{"compound": "tungsten silicide", "system": "(2 1 1̄) face, C11b structure, unreconstructed, vicinal to (110), second lowest-energy edge termination in PBEsol at midway chemical potentials, whose least coordinated atom is Si with 5 neighbours, with 1 more Si atom per period than the crystal and its terraces would have", "method": "PBEsol", "remark": "not checked against measurements", "surface formation energy (chemical potentials midway between the pure elements' limits) [J/m²]": 2.68}
{"compound": "substitutional defect Mg_W in an unsupported 2H-WS₂ sheet one monolayer thick", "method": "rev-vdW-DF2", "remark": "not checked against measurements", "formation energy for charge state q = 0, with μ_Mg from hexagonal close-packed Mg and μ_W from body-centered cubic W [eV]": 3.24}
{"compound": "α-quartz silicon(IV) oxide", "system": "Hᵢ-B_{Si} associate, spin magnetic moments of 1 and 0 μB in charge states -1 and -2, respectively", "method": "HISS", "remark": "one charge is never the lowest (negative U); it has rearranged away from the named sites; the pair isn't bound at some charges; one vibration describes it poorly; such values missed their lab check", "HR factor, q = -1, starting at the q = -2 geometry": 80, "effective phonon energy at charge -1, -1/-2 configuration coordinate [meV]": 33, "HR factor, q = -2, starting at the q = -1 geometry": 45, "effective phonon energy at charge -2, -1/-2 configuration coordinate [meV]": 62, "emission bandwidth at 0 K for hole capture by a center of charge -2 [eV]": 0.77}
{"compound": "unsupported r-HfO₂(111) film (R3, 5 cation layers)", "system": "indexed on a 5.1 × 5.1 × 5.1 Å cell, 1×2 cell, with 1 × (O²⁻ added on the positive face and O²⁻ taken off on the negative face) per 88 Å² cell, faces named by its polarization as cut", "method": "PBEsol on r2SCAN+rVV10 geometries", "remark": "not checked against measurements", "energy of the parent bulk crystal relative to the bulk monoclinic (P21/c) phase [meV per cation]": 192.5}